cubic ZnS (F-43m) with I on 1.56% of the S sites (4.0×10²⁰ cm⁻³), periodic array of neutral dopants, at the undoped r2SCAN lattice, no spin-orbit coupling / r²SCAN (remark: not checked against measurements) / Fermi level above the conduction band edge 0.724 eV
In2O3 (Ia-3) with P on 3.12% of the In sites (9.5×10²⁰ cm⁻³), periodic array of neutral dopants, site beside 6 O, at the undoped r2SCAN lattice, site symmetry 2, no spin-orbit coupling / TASK on r2SCAN geometries (remark: not checked against measurements) / Fermi level above the conduction band edge 1.570 eV
MgZnO2 (Pmc21) with In on 12.5% of the Zn sites (2.6×10²¹ cm⁻³), ordered alloy, periodic array of neutral dopants, at the undoped r2SCAN lattice, no spin-orbit coupling / LAK on r2SCAN geometries (remark: not checked against measurements; the Fermi level is uncertain) / Fermi level above the conduction band edge 1.398 eV
HfS2 (P-3m1) with Cl on 2.08% of the S sites (6.2×10²⁰ cm⁻³), bulk layered crystal, periodic array of neutral dopants, at the undoped r2SCAN+rVV10 lattice, no spin-orbit coupling / LAK on r2SCAN+rVV10 geometries (remark: not checked against measurements) / Fermi level above the conduction band edge (undoped host with as many electrons in rigid bands) 0.108 eV / density of states at the Fermi level (undoped host with as many electrons in rigid bands) 1e+22 per eV per cm³